Calculated properties

crystal, space group, case, functional, remark, result
pristine surface of amorphous HfO₂, -, "surface Hf atom (bonded to 5 O, and to Cl of the adsorbate; 1.7 Å below the adsorbate-free surface's top heavy atom) beside reacted SiMe3Cl (split into C3H9Si (on O) and Cl (on Hf)), coverage 0.84 per nm²", r2SCAN ΔSCF on r2SCAN+rVV10 geometries, "its lab check passed, but had no case like this; one small patch, and a learned potential made the glass; other products may be lower; less sure for a transition metal in a compound", Hf 4f7/2 binding energy shift relative to the substrate peak 0.25 eV; initial-state contribution to the Hf 4f7/2 core-level shift relative to the substrate peak 0.24 eV; final-state term of ΔE_B(Hf 4f7/2) relative to the substrate peak 0.01 eV
monoclinic ZrO₂, -, "Ru substituting for Zr (Ru(Zr)), charge +1, spin 3/2, about C1 symmetry, nucleus: Zr with 7 O at 2.05 to 2.33 Å, 3.37 Å from the atom with the most spin", PBEsol on HSE06 geometries, -, net spin within the atom's Voronoi cell 0.009 electrons
OH-terminated α-cristobalite SiO₂(101) with 4.9 single Si-OH groups per nm², -, "band of the O-H stretch of OH bonded to Hf (the highest in wavenumber of 3 such; one mode per cell) at the reacting site before the step Hf-O-H* + Ti(OMe)4 → Hf-O-Ti(OMe)3* + MeOH (earlier: HfCl4 binds at O-H and loses Cl as HCl, then H2O replaces the grafted group's Cl with OH, releasing HCl (three times)), 1.6 nm² cell", r2SCAN+rVV10, -, average length of the stretching bonds 0.954 Å; axial component of the bond's Cartesian interatomic force constant 53.3 eV/Å²
bond-breaking step RhCl(PF₃)₂* → Rh(PF₃)₂* + chlorine adatom on rhodium (211) with a preadsorbed CH₃ density of 7.9 nm⁻², -, 1.78 nm² cell, harmonic transition-state theory on optB88-vdW//rev-vdW-DF2, "the same calculation in rev-vdW-DF2 missed its lab check on clean surfaces' barriers; the layer rearranges into a higher form than its reference, and a lower one may exist; a pose with a barely broken bond is lower; an adsorbed state may be short-lived; the barrier may be too high, as the path starts above the reactants' lowest state; the saddle has no imaginary mode on a rigid slab; the search may have missed a lower arrangement of the layer; may be too fast, as any rise to the separated fragments isn't counted", "200 °C forward rate constant, log10(k/s⁻¹) 6.7; 300 °C forward rate constant, log10(k/s⁻¹) 7.7; 400 °C forward rate constant, log10(k/s⁻¹) 8.4"
Ti, P63/mmc, "interstitial P, under 1 bar of P2, if no compound forms", RPBE on rescaled r2SCAN geometries, "not checked against measurements; beyond the dilute limit, so only a formal value", common logarithm of the equilibrium P-to-host atom ratio in solid solution at 100 °C 16.5; common logarithm of the equilibrium P-to-host atom ratio in solid solution at 400 °C 7.0; common logarithm of the equilibrium P-to-host atom ratio in solid solution at 800 °C 2.6
"fluorinated wurtzite ZnO(10-10), with 11.9 F per nm²", -, "F atom (in C5HF6O2; bonded to C; one of 6 alike) of reacted hexafluoroacetylacetone (enol) (split into C5HF6O2 (on Zn) and H (on O)), coverage 0.75 per nm²", r2SCAN on r2SCAN+rVV10 geometries, "the surface is metastable, as it has a lower form; other products may be lower", "Bader charge on F in the ground state -0.65 e; Bader charge on F in the core-hole state, including the charge of the hole 0.07 e; Bader electrons gained by the adsorbate upon core-hole creation (overestimates the charge transfer) 0.11; spread of initial-state F 1s binding-energy shifts over like sites (maximum minus minimum) 0.16 eV"
gas-phase dissociative electron attachment e⁻ + YCl2(NEt2) → YCl2 + NEt2⁻, -, -, CCSD(T)//ωB97X-D3(BJ), not checked against measurements, thermochemical reaction threshold ΔE(0 K) 3.18 eV
β-Si₃N₄(0001) terminated with 6.0 NH₂ and 6.0 NH groups per nm², -, "reaction Si-N-H* + TaCl5 → Si-N-TaCl4* + HCl (next cycle's ligand exchange; following N-H* + SiCl4 → N-SiCl3* + HCl and then N-SiCl3* + NH3 → N-SiCl2(NH2)* + HCl and then N-SiCl2(NH2)* + NH3 → N-SiCl(NH2)2* + HCl and then N-SiCl(NH2)2* + NH3 → N-Si(NH2)3* + HCl; the grafted Si is bonded to one NH of the surface), 1.50 nm² cell", rev-vdW-DF2//r2SCAN+rVV10, r2SCAN+rVV10 missed its lab check on barriers; a higher saddle may lie on the way, "activation energy from the adsorbed state 1.00 eV; saddle-point energy relative to the reactant asymptote -0.68 eV; barrier for the reverse step from an intermediate 0.41 eV; overall barrier height including desorption, max(E_j − E_i) over all states i and later states j 1.10 eV"
diamond(111) bearing one H atom on each of its top C atoms, -, "etch step (*C)3CH + CH3(g) → (*C)3C• + CH4(g) (CH3• taking H), 0.88 nm² cell", RPBE//r2SCAN+rVV10, r2SCAN+rVV10 missed its lab check on barriers; semilocal DFT tends to lower or remove radicals' barriers, activation energy from the adsorbed state 0.46 eV; saddle-point energy relative to the separated-reactant asymptote 0.48 eV; reverse activation energy relative to the adsorbed products 0.88 eV
6-layer stack of BN in Ab Bc Ab Bc Ca Bc stacking, -, "sites lettered from the bottom, anions in capitals", HSE06 on r2SCAN+rVV10 geometries, not checked against measurements, layer 5 contribution to the CBM (layers counted from the bottom) 45 %; layer 6 contribution to the CBM (layers counted from the bottom) 8 %
the reaction Ru(CH2CHCHCH2)(PhEt)(g) + 4 HCHO(g) → Ru(s) + 6 C2H2(g) + 4 CO(g) + 6 H2(g), -, PhEt: ethylbenzene, r2SCAN+rVV10//rev-vdW-DF2, "this method missed its lab check, putting depositions too far uphill", electronic energy of reaction 16.69 eV; Gibbs free energy of reaction at 200 °C and 1 bar partial pressure of each gas 7.37 eV; Gibbs free energy of reaction at 300 °C and 1 bar partial pressure of each gas 5.77 eV; Gibbs free energy of reaction at 400 °C and 1 bar partial pressure of each gas 4.15 eV
InP, F-43m, "Mg on In's site at the P core of the 90° Shockley partial, Burgers vector 1/6⟨112⟩, line along ⟨110⟩, glide plane (111), core structure: glide set, with the double-period reconstruction, one defect per 16.7 Å of line", HSE06 on r2SCAN geometries, "the same calculation in r2SCAN missed its lab check in Si; includes the potential of a charged line, which depends on the cell", "defect–dislocation interaction energy at defect charge q = -1, with attraction counted as positive 0.61 eV"
Mg_Ga near the Al₂O₃/Al₀.₂₅Ga₀.₇₅N(0001) interface, -, "3.5 Å into the Al0.25Ga0.75N from interface 1, the Ga face, (0001), of Al0.25Ga0.75N against Al2O3", HISS, one site in one model; the same calculation in HSE06 missed its lab check, (0/-1) charge transition level above the VBM of Al₀.₂₅Ga₀.₇₅N 0.96 eV
a-InGaZnO (In:Ga:Zn = 1:4:1), -, "In atom (neighbours O at 2.05, 2.06, 2.06, 2.27 and 2.57 Å; H at 2.20 Å; nearest metal Ga at 3.18 Å; 2.2 Å from the defect) at an O vacancy holding one H (charge 0; as H on metal; the missing O was bonded to 1 In and 2 Ga; nearest metals Ga at 1.7 Å, Ga at 1.9 Å, In at 2.4 Å, Ga at 3.4 Å and Zn at 3.5 Å)", LAK on r2SCAN geometries, not checked against measurements; a learned potential made the glass; it may ionize in a larger cell; the isotropic part lacks core polarization; this form is never the stable one in HSE06, isotropic part of the ¹¹⁵In hyperfine tensor 240 MHz; A_min(¹¹⁵In) (hyperfine principal value of smallest magnitude) 228 MHz; ¹¹⁵In hyperfine coupling tensor principal component (intermediate in magnitude) 228 MHz; largest-magnitude principal value of the ¹¹⁵In hyperfine tensor 264 MHz
"Si₂H₆* → 2 SiH₃* on I-precovered, Si-terminated Mo₃Si(110) (5.9 I nm⁻²)", -, 1.35 nm² cell, harmonic transition-state theory on r2SCAN+rVV10//rev-vdW-DF2, "the same calculation in rev-vdW-DF2 missed its lab check on clean surfaces' barriers; an adsorbed state may be short-lived; the layer rearranges into a higher form than its reference, and a lower one may exist", "log10 of the reverse rate constant in s⁻¹ at 300 °C, per site at unit coverages 2.0"
"3.0×10²¹ cm⁻³ Be-doped SiC (polytype 4H, P63mc, Si-site dopant fraction 6.25%)", -, "periodic array of neutral dopants, site beside 4 C (hexagonal), at the undoped r2SCAN lattice, site symmetry 3m, no spin-orbit coupling", HSE06 on r2SCAN geometries, not checked against measurements, computed host E_g without dopants 3.137 eV
gas-phase dissociative ionization e⁻ + RhH(chd) → Rh(chd) + H⁺ + 2 e⁻, -, "chd: 1,3-cyclohexadiene", CCSD(T)//ωB97X-D3(BJ), not checked against measurements; some of this molecule's thresholds have a large triples correction, thermochemical reaction threshold ΔE(0 K) 16.70 eV
elementary step (CH₃)₃CNH₂* → CH₃C(CH₃)CH₃* + NH₂* on HfN(100) with mixed Hf/N termination, -, -, rev-vdW-DF2, not checked against measurements, reaction energy for separately adsorbed reactants and products -0.75 eV
MgSiO₃ (amorphous), -, "one Ne atom, at one cell's lowest site, centred 2.7 Å from the nearest atom of the undisturbed glass, closest contact Ne to O 2.83 Å", r2SCAN on r2SCAN+rVV10 geometries, not checked against measurements; a learned potential made the glass; bonds of the glass change; counted from a lower form of the glass, "binding energy of the dissolved species in the host (free gas as zero, negative if bound) -0.03 eV"
the aqueous cleavage of the Sn-O bond of Sn(OH)-OSnOH (a cluster model of SnO) by HF, -, "3 further explicit waters, etchant at 1 mol/L, a path on which the metal first binds the new group", PBE0-D3(BJ)/SMD//B3LYP-D4, "this method missed its lab check; rough, as its top isn't a saddle; the metal has fewer neighbors than in many solids, so may react far more easily than its film; the metal may hold too few waters; ωB97M-V's barriers on metals are below measured ones; forms with a further bridge, which can be much lower, were left out", ΔG‡ at 25 °C (maximum rise in G from the reactants or any prior minimum) 33.4 kJ mol⁻¹; log10 of the per-bond transition state theory rate in s⁻¹ at 25 °C in 1 M etchant 6.9
"Ge(111), with one H on each top Ge atom, after adsorbing 1.6 O per nm²", -, 1.25 nm² cell, r2SCAN+rVV10, this method missed its lab check on level shifts, "valence band maximum of the slab's upper half relative to vacuum -4.66 eV; lowest empty level of the top half of the slab, measured from vacuum -3.89 eV"
4H-SiC, -, "Ga–Ga defect pair (Ga(Si)–Ga(Si)), 4H polytype, charge -1, spin 1/2, on the hexagonal site of Si and the hexagonal site of Si, about Cs symmetry, nucleus: Si with 4 C at 1.82 to 1.90 Å, 1.82 Å from the atom with the most spin", HSE06, the isotropic part lacks core polarization, smallest-magnitude principal value of the ²⁹Si hyperfine tensor 22.1 MHz; ²⁹Si A-tensor principal component of second-largest magnitude 22.6 MHz; largest-magnitude principal value of the ²⁹Si hyperfine tensor 22.6 MHz
interstitial Ag solute atom in hydrogenated amorphous silicon carbonitride SiCN:H (21% H), -, mean over cells' lowest sites, r2SCAN, not checked against measurements; the glass is a bond-switching model; charge or spin leaves the guest in some cells; the guest binds to a flaw of the glass in some cells, charge-state transition level (1+/0) referenced to the VBM 1.35 eV
additional nickel atom in the amorphous In₂O₃ matrix, -, "charge -1, Fermi level at mid-gap, mean over cells' lowest sites", DD-PBE0 on r2SCAN geometries, not checked against measurements; a learned potential made the glass; charge or spin leaves the guest in some cells; an electronic state is unsure, insertion energy relative to an isolated Ni atom -2.41 eV